{"compound": "breithauptite (nickel antimonide)", "system": "biaxial ε∥ = -1%, (0001) plane", "method": "r2SCAN meta-GGA", "density of states within about 0.2 eV of the Fermi energy [states/eV per atom]": 0.421, "average electron speed at the Fermi level [10⁵ m/s]": 6.921, "strain energy Es [meV atom⁻¹]": 2.467, "mean biaxial stress (tension positive) [GPa]": -2.408}